DFT results

Q: What does r²SCAN give for monoclinic Au3Zn8 (space group C2/m)?
A: The reflectance at 450 nm is 73 %, the reflectance at 550 nm is 78 %, the reflectance at 633 nm is 79 % and the reflectance at 650 nm is 79 %.

Task: estimate the r²SCAN+rVV10 shifted to the HSE06 gap result for triclinic C11H12N2OS (space group P-1).
Answer: long-wavelength index of refraction 1.84, optical permittivity ε_opt 3.39, refractive index at 589 nm 1.90, static electronic birefringence 0.493, Δn(589 nm) 0.576 and constringence 19